Computed values

Within PBE0-D3(BJ)//ωB97X-D3(BJ), the gas-phase dissociative ionization e⁻ + Ge(vinyl)3 → Ge(vinyl)2 + C2H3⁺ + 2 e⁻ (remark: not checked against measurements) is found to have a reaction threshold energy from thermochemistry at 0 K of 11.06 eV. chlorine substituting for oxygen in amorphous In2O3 (at an O site originally bonded to In at 2.09 Å, In at 2.14 Å, In at 2.17 Å, Fermi level at the conduction band minimum, against ½Cl2 and ½O2) was studied in DFT-r2SCAN (remark: a learned potential made the glass; not checked against measurements; one site in one model), where its E_form, charge state +1 equals 0.41 eV. a pair of neutral Sb and Tl atoms in vacuum (lowest electronic state found, classical scattering by the repulsive part of the potential, Sb striking Tl at rest, by laboratory energy) was studied in scalar-relativistic r²SCAN (remark: not checked against measurements), where its nuclear stopping power per unit atomic number density at 160 eV equals 439 eV Å², its nuclear stopping power per unit atomic number density at 479 eV equals 878 eV Å², its nuclear stopping power per unit atomic number density at 1596 eV equals 1710 eV Å² and its nuclear stopping power per unit atomic number density at 4787 eV equals 2870 eV Å². Within harmonic transition-state theory on rev-vdW-DF2, the reaction CO* → C* + O* on Ru(10-15) (remark: this method missed its lab check on barriers) is found to have a log10 of the rate constant of the forward reaction in s⁻¹ at 200 °C of 3.5, a log10 of the rate constant of the forward reaction in s⁻¹ at 300 °C of 5.1, a log10 of the rate constant of the forward reaction in s⁻¹ at 400 °C of 6.2, a log10(k_rev/s⁻¹) at 300 °C, per site at unit coverages of 2.0 and a log10 of the reaction probability per gas-surface collision at 300 °C of 0.0. The reaction C4H10O3P* + H* → BuPO3H2 at a full inhibitor layer of butylphosphonic acid (bound by BuPO3H2 + OH* → PC4H10O3* + H2O; 5.4 per nm²) on amorphous Al2O3 with 7.2 OH per nm² (1.11 nm² cell) was studied in optB88-vdW//r²SCAN+rVV10 (remark: r2SCAN+rVV10 missed its lab check on layers' densities and losses; one patch of a glass that a learned potential made; other bonds change too; the slab has a lower form), where its energy change of reaction, with the gaseous product released from the surface equals 0.96 eV. A defect pair of H at an interstitial site and an O vacancy in monoclinic hafnium oxide (#14) (charge -1, on the O site with 4 Hf at 2.14 to 2.25 Å, atom: O with 4 Hf at 2.09 to 2.28 Å, 2.2 Å from the defect) was studied in PBEsol ΔSCF on r²SCAN geometries (remark: such values missed their lab check), where its O 1s binding energy shift with respect to the corresponding site in the pristine bulk equals -0.48 eV and its O 1s BE shift referenced to the mean over O sites in the pristine host equals -0.25 eV. polar orthorhombic (Pca21) HfO2 with Ca on 3.12% of the cation sites and compensating vacancies on 1.56% of the O sites ((111) film at -1% biaxial strain, one quasi-random Hf31CaO63 cell, uniform polarization reversal with the polar and spacer layers swapping roles) was studied in r²SCAN+rVV10 (remark: not checked against measurements), where its energy of the switched state referenced to the as-built state, dopants staying on the same sites equals 22.7 meV per formula unit, its c-axis spontaneous polarization, half the polarization change on switching equals 52.2 μC cm⁻² and its out-of-plane spontaneous polarization equals 30.8 μC cm⁻². AbA/CaC/AcA/CaC-stacked 4-layer WSe2 (sites lettered from the bottom, anions in capitals) was studied in rev-vdW-DF2 (remark: not checked against measurements), where its vdW gap d_vdW between layers 1 and 2 from the bottom (atomic plane to atomic plane) equals 3.185 angstrom, its vdW gap d_vdW between layers 2 and 3 from the bottom (atomic plane to atomic plane) equals 3.177 angstrom and its vdW gap d_vdW between layers 3 and 4 from the bottom (atomic plane to atomic plane) equals 3.176 angstrom. the reaction SiClI* → SiI* + Cl* on Si-terminated ZrSi2(021) (axes c < a < b) was studied in optB88-vdW//rev-vdW-DF2 (remark: the same calculation in rev-vdW-DF2 missed its lab check; the saddle is mainly another motion than the bond's breaking), where its forward barrier Ea,fwd, referenced to the adsorbed reactant equals 0.25 eV. Si(OH)3–N(CH3)2 + H3O⁺(aq) (Si–N acid hydrolysis, SiCN cluster model) (3 further explicit waters, etchant at 1 mol/L, associative path) was studied in ωB97M-V/C-PCM//B3LYP-D4 (remark: this method missed its lab check; ωB97M-V's Si-N barriers are far below those from measured etch rates), where its ΔG‡(25 °C, largest rise from reactants or any earlier minimum) equals 40.6 kJ/mol and its log10 of the per-bond transition state theory rate in s⁻¹ at 25 °C in 1 M etchant equals 5.7. Within DFT-r2SCAN, substitutional N on the O site in amorphous In-Ga-O (In:Ga = 1:2) (at an O site originally bonded to Ga at 1.84 Å, Ga at 1.88 Å, In at 2.17 Å) (remark: a learned potential made the glass; not checked against measurements, and a related check on crystals missed; the RPA puts such levels lower in energy; one site in one model; includes a lasting rearrangement of the glass) is found to have a transition level (+/-) below Ec of 0.74 eV. Within RPBE on rescaled r²SCAN geometries, a free-standing 0.43 nm thick (112) film of TaP (I41md) (4 atomic layers, unlike faces with the top one Ta-terminated) (remark: this method missed its lab check on elements' work functions) is found to have a (Φ_top + Φ_bottom)/2 of 4.36 eV.